Simulation summary

| compound | symmetry | functional | remark | ΔHf [eV atom⁻¹] | experimental value |
|---|---|---|---|---|---|
| orthorhombic CuCdH2F2 | Cmmm | rev-vdW-DF2 | - | -0.76 | - |
| BaAg2ZrTe4 | Cmm2 | DFT-PBEsol | doubtful: it includes the strain energy of another functional's geometry | -0.67 | - |
| rhombohedral GeZnO2 | R-3m | SCAN | doubtful: it includes the strain energy of another functional's geometry | -1.00 | - |
| monoclinic Sn5Se4Te | C2/m | DFT-PBEsol | - | -0.40 | - |
| rhombohedral SrGeCO | R3m | DFT-PBEsol | - | 0.17 | - |
| trigonal Mg2HgS2Se | P3m1 | DFT-PBEsol | - | -0.93 | - |
| hexagonal ZrTa2N3 | P-6 | DFT-PBE | - | -1.33 | - |
| cubic FePbGeTaO6 | F-43m | LAK | doubtful: it includes the strain energy of another functional's geometry | -1.94 | - |
| orthorhombic MoTaTi2Si4 | Pmm2 | DFT-r2SCAN | doubtful: it relaxed to a cell whose proportions differ from the given one's by over 8% | -0.37 | - |
| cubic SnAuCu2 | Fm-3m | DFT (LDA) | doubtful: it includes the strain energy of another functional's geometry | 0.04 | - |
| orthorhombic Ta2O5 | Cmmm | optB88-vdW | - | -3.15 | Ta2O5 (phase not stated): formation enthalpy = -2050 kJ/mol (298 K) |
| tetragonal TaScO4 | I-4m2 | DFT-PBE | doubtful: it includes the strain energy of another functional's geometry | -3.16 | - |